Simulation summary

| Compound | Symmetry | Case | Method | Remark | Result |
|---|---|---|---|---|---|
| CaC2-I | I4/mmm | +1.5% uniaxial strain along [110] | DFT-r2SCAN | - | energy relative to the unstrained cell 1.059 meV/atom; uniaxial stress, positive in tension 1.490 GPa |
| BaSn | Cmcm | - | DFT-PBEsol | doubtful | resistivity at 300 K 66.8 μΩ cm |